First-principles data

Compound; Space group; System; Theory; Result
selenate jarosite KFe3(SeO4)2(OH)6(01-12) surface; -; terminated by O over 3 O and, on the other side, terminated by 2 O over 2 H; r2SCAN+U; "mean surface energy γ 0.57 J/m^2; energy of filled surface states above the top of the valence band 0.59 eV; mean direction-averaged surface stress (tensile positive) 0.6 N/m"
ZrIr0.25Pd0.75Ge; Pnma; random solid solution; r2SCAN meta-GGA; formation enthalpy -0.94 eV per atom